{"compound": "Tl2HfI2Br4", "space_group": "C2/m", "method": "r2SCAN+rVV10", "E_above_hull [meV per atom]": 9, "cohesive energy per atom [eV/atom]": 3.46, "calculated density [g/cm3]": 6.26, "DFT+SOC formation energy [eV/atom]": -1.163}
{"compound": "Rb3InSi5O12(OH)2", "space_group": "Cc", "method": "DFT-r2SCAN", "occupation n_1s per H atom": 0.3, "normalized first moment of the occupied H 1s projected density of states about the VBM [eV]": -5.37, "occupation n_3p per Si atom": 0.9, "normalized first moment of the occupied Si 3p projected density of states about the VBM [eV]": -4.55, "occupation n_2p per O atom": 5.2, "normalized first moment of the occupied O 2p projected density of states about the VBM [eV]": -2.53}
{"compound": "Hf2ZrPt9", "space_group": "P4/mmm", "method": "DFT-r2SCAN", "avg. Bader charge (Hf) [e]": 2.01, "avg. Bader charge (Zr) [e]": 1.97, "avg. Bader charge (Pt) [e]": -0.67}
{"compound": "CaSi3", "space_group": "I4/mmm", "method": "DFT-r2SCAN", "calculated energy band gap [eV]": 0.00}
{"compound": "BaCa2Ag2", "space_group": "Cmc21", "method": "DFT-r2SCAN", "remark": "metallic, and in good metals electrons carry most of the heat", "bulk-to-shear modulus ratio": 2.99, "longitudinal sound velocity vL [km s⁻¹]": 2.98, "transverse wave speed cT [km s⁻¹]": 1.44, "Debye velocity [km s⁻¹]": 1.61, "characteristic Debye temperature Θ [K]": 149, "κph,min [W m-1 K-1]": 0.31}
{"compound": "C2H10N2S4W", "space_group": "P212121", "method": "r2SCAN+rVV10", "occupation n_2p per C atom": 2.9, "normalized first moment of the occupied C 2p projected density of states about the VBM [eV]": -6.18, "occupation n_3p per S atom": 4.6, "normalized first moment of the occupied S 3p projected density of states about the VBM [eV]": -1.67}
{"compound": "CaNi2Al9", "space_group": "P6/mmm", "method": "DFT-r2SCAN", "imaginary dielectric function ε2 (interband only) at 0.5 eV": 65, "imaginary dielectric function ε2 (interband only) at 0.75 eV": 34, "imaginary dielectric function ε2 (interband only) at 1 eV": 27, "imaginary dielectric function ε2 (interband only) at 1.25 eV": 30, "imaginary dielectric function ε2 (interband only) at 1.5 eV": 32, "imaginary dielectric function ε2 (interband only) at 2 eV": 42}
{"compound": "K3Au5Tl", "space_group": "Imma", "method": "DFT-r2SCAN", "remark": "metallic, and in good metals electrons carry most of the heat", "bulk-to-shear modulus ratio": 2.56, "longitudinal sound velocity vL [km s⁻¹]": 2.67, "transverse wave speed cT [km s⁻¹]": 1.36, "Debye velocity [km s⁻¹]": 1.52, "characteristic Debye temperature Θ [K]": 152, "κph,min [W m-1 K-1]": 0.34}
{"compound": "Sr2PtAuP2", "space_group": "P-6m2", "method": "DFT-r2SCAN", "unscreened free-carrier plasma energy ħω_p [eV]": 3.90, "minimum principal-axis bare plasma energy ħω_p,min [eV]": 0.30, "energy of the lowest plasmon mode [eV]": 13.87, "αs (opaque sample) [%]": 56, "visible transmittance T_vis at a film thickness of 10 nm [%]": 45, "spectral width of the indefinite-permittivity range [eV]": 0.43}
{"compound": "Sc2ZrMoO8", "space_group": "Cmmm", "method": "DFT-r2SCAN", "magnitude of CQ(Zr) [MHz]": 67.1, "position of the highest-frequency peak in the zirconium NQR spectrum [MHz]": 18.2, "Mo-site Vzz [×10²¹ V/m²]": -6.71, "η of the EFG at Mo": 0.79, "magnitude of CQ(Mo) [MHz]": 3.57, "position of the highest-frequency peak in the molybdenum NQR spectrum [MHz]": 0.978}
{"compound": "Y2NiPt4Si3", "space_group": "P-4m2", "method": "DFT-r2SCAN", "optical reflectivity R at 450 nm [%]": 40, "optical reflectivity R at 550 nm [%]": 50, "optical reflectivity R at 633 nm [%]": 51, "optical reflectivity R at 650 nm [%]": 53}
{"compound": "HfZr2N3", "space_group": "Immm", "method": "DFT-r2SCAN", "optical reflectivity R at 450 nm [%]": 81, "optical reflectivity R at 550 nm [%]": 92, "optical reflectivity R at 633 nm [%]": 94, "optical reflectivity R at 650 nm [%]": 94}
{"compound": "Tl2Ga2Te3", "space_group": "C2/m", "method": "r2SCAN+rVV10", "calculated band gap including spin-orbit coupling [eV]": 0.00}
{"compound": "Cd3(AsO4)2 (cadmium orthoarsenate)", "space_group": "P-1", "method": "r2SCAN shifted to the HSE06 gap", "index of refraction at 589 nm for light polarized 60° from the c-axis": 1.86, "index of refraction at 589 nm for light polarized 32° from the c-axis": 1.90, "n (λ = 589 nm, E at 19° to a)": 1.92}
{"compound": "RaZrV2O8", "space_group": "P-3m1", "method": "DFT-HSE06", "calculated lowest direct bandgap [eV]": 4.55, "calculated band gap including spin-orbit coupling [eV]": 4.53, "calculated Eg^dir (with SOC) [eV]": 4.53}
{"compound": "PbCd2Ni6Te3O18", "space_group": "P63/m", "method": "r2SCAN+U shifted to the HSE06 gap", "long-wavelength limit of the optical refractive index n∞": 2.08, "high-frequency dielectric constant": 4.31, "589 nm refractive index": 2.13, "optical anisotropy Δn in the long-wavelength limit": 0.016, "optical birefringence at 589 nm": 0.012, "constringence": 26}